reaction MoH2(EtCp)2(g) + 14 H2O(g) → Mo(s) + 14 CO(g) + 24 H2(g) by r2SCAN+rVV10//rev-vdW-DF2 (remark: this method missed its lab check, putting depositions too far uphill) -> reaction energy (electronic) 27.30 eV, Gibbs free energy change at 200 °C for gaseous reactants and products each at 1 bar 7.77 eV, Gibbs free energy change at 300 °C for gaseous reactants and products each at 1 bar 4.75 eV, Gibbs free energy change at 400 °C for gaseous reactants and products each at 1 bar 1.68 eV
reaction RuCp2(g) + CH3CH(CH3)OH(g) → Ru(s) + 2 CpH(g) + CH3C(CH2)OH(g) by optB88-vdW//rev-vdW-DF2 (remark: this method missed its lab check, putting depositions too far uphill) -> reaction energy (electronic) 1.16 eV, Gibbs free energy change at 200 °C for gaseous reactants and products each at 1 bar 0.12 eV, Gibbs free energy change at 300 °C for gaseous reactants and products each at 1 bar -0.08 eV, Gibbs free energy change at 400 °C for gaseous reactants and products each at 1 bar -0.27 eV
the reaction Ir(acac)(CO)2(g) + 10 H2O(g) → Ir(s) + 7 CO2(g) + 27/2 H2(g), acac: acetylacetonate by r2SCAN+rVV10//rev-vdW-DF2 (remark: this method missed its lab check, putting depositions too far uphill) -> reaction energy (electronic) 5.27 eV, Gibbs free energy change at 200 °C for gaseous reactants and products each at 1 bar -2.02 eV, Gibbs free energy change at 300 °C for gaseous reactants and products each at 1 bar -3.03 eV, Gibbs free energy change at 400 °C for gaseous reactants and products each at 1 bar -4.07 eV
the reaction Rh(Me-amd)(CO)2(g) + 6 N2O(g) → Rh(s) + 4 CO2(g) + 2 HCN(g) + 7/2 H2(g) + 6 N2(g), Me-amd: N,N'-dimethylacetamidinate by rev-vdW-DF2 (remark: this method missed its lab check, putting depositions too far uphill) -> reaction energy (electronic) -11.02 eV, Gibbs free energy change at 200 °C for gaseous reactants and products each at 1 bar -17.52 eV, Gibbs free energy change at 300 °C for gaseous reactants and products each at 1 bar -18.65 eV, Gibbs free energy change at 400 °C for gaseous reactants and products each at 1 bar -19.79 eV
reaction Mo(C₆H₆)₂(g) + 2 SiH₂I₂(g) → MoSi₂(s) + 2 C₆H₆(g) + 4 HI(g), per Mo(C₆H₆)₂ consumed by rev-vdW-DF2 (remark: this method missed its lab check, putting depositions too far uphill) -> reaction energy (electronic) -0.64 eV, Gibbs free energy change at 200 °C for gaseous reactants and products each at 1 bar -2.60 eV, Gibbs free energy change at 300 °C for gaseous reactants and products each at 1 bar -2.97 eV, Gibbs free energy change at 400 °C for gaseous reactants and products each at 1 bar -3.34 eV
reaction CoCp(CO)2(g) + 1/2 H2(g) → Co(s) + CpH(g) + 2 CO(g) by optB88-vdW//rev-vdW-DF2 (remark: this method missed its lab check, putting depositions too far uphill) -> reaction energy (electronic) 1.67 eV, Gibbs free energy change at 200 °C for gaseous reactants and products each at 1 bar 0.52 eV, Gibbs free energy change at 300 °C for gaseous reactants and products each at 1 bar 0.28 eV, Gibbs free energy change at 400 °C for gaseous reactants and products each at 1 bar 0.06 eV